{"formula": "BeCdSe2", "sg": "No. 8", "xc": "TASK", "reciprocal of the direction-averaged inverse hole effective mass [m₀]": 0.441}
{"formula": "Ag2ZnSiO4", "sg": "No. 121", "xc": "DFT (PBEsol)", "lowest q = 0 optical phonon frequency ν_opt (minus sign if imaginary) [1/cm]": -26.77}
{"formula": "Sc4S3O5", "sg": "No. 8", "xc": "HSE06 hybrid DFT", "calculated energy gap [eV]": 2.69}
{"formula": "CaMg2P2O8", "sg": "No. 147", "xc": "AM05", "atomic volume [A^3/atom]": 13.5}